2H-tungsten disulphide (#194), Vac<sub>W</sub>–C<sub>S</sub>, 2H structure, lattice parameters fixed at measured values, net charge -2 by r²SCAN (remark: such values missed their lab check, which had only other elements) -> initial-state W 4f binding-energy shift from the perfect crystal (one atom 3.7 Å from the defect's centre, the higher in value of 2 sorts there) -0.84 eV, initial-state S 2p binding-energy shift from the perfect crystal (one atom 4.0 Å from the defect's centre) -0.81 eV, initial-state W 4f binding-energy shift from the perfect crystal (one atom 4.1 Å from the defect's centre) -1.09 eV, initial-state S 2p binding-energy shift from the perfect crystal (one atom 4.3 Å from the defect's centre) -0.81 eV
2H-tungsten(IV) selenide (#194), O<sub>Se</sub>, 2H structure, lattice parameters fixed at measured values, net charge 0 by r²SCAN (remark: such values missed their lab check, which had only other elements) -> initial-state W 4f binding-energy shift from the perfect crystal (mean over 3 atoms 2.1 Å from the defect's centre) 0.29 eV, initial-state Se 3d binding-energy shift from the perfect crystal (one atom 2.8 Å from the defect's centre) 0.00 eV, initial-state Se 3d binding-energy shift from the perfect crystal (mean over 6 atoms 3.3 Å from the defect's centre) -0.03 eV, initial-state W 4f binding-energy shift from the perfect crystal (mean over 3 atoms 3.9 Å from the defect's centre) 0.02 eV, initial-state Se 3d binding-energy shift from the perfect crystal (mean over 5 atoms 4.2 Å from the defect's centre) 0.05 eV